## α-cristobalite SiO2(101) with 2.4 OSiMe3 and 2.4 OH per nm², C atom (in C2HF3O2; bonded to 3 F and C) of reacted CF3COOH (turned into C3H4F3O2 (with CH3 from the slab, on Si)), coverage 0.61 per nm²
HSE06 ΔSCF on r²SCAN+rVV10 geometries results
remark: its lab check passed, but had no case like this; one of several forms of this termination; other products may be lower
core-level C 1s binding energy (from the vacuum level of the adsorbate-free surface, calibrated to one measured line): 297.34 eV